DFT results

- SrLi4CTe (R3m, #160), (11-20) surface plane, 10.6 Å thick film: HSE (remark: doubtful: the cells may differ in a second way, such as a distortion that only some of them made, so their differences needn't come from the stated change) ionisation energy 2.84 eV
- In2Ga4Se3S3 (Cm, #8), 2D form, 1 monolayer: PBE+D3(BJ) (remark: doubtful) ionisation energy 6.11 eV